First-principles data

compound & space group & theory & remark & highest zone-center phonon frequency [cm-1] \\
\hline
Ge₂Ni₂Tb & I4/mmm & r²SCAN & without LO-TO splitting & 260 \\
NASICON-type O₂₄P₆SrTi₄ & - & r²SCAN & without LO-TO splitting & 1211 \\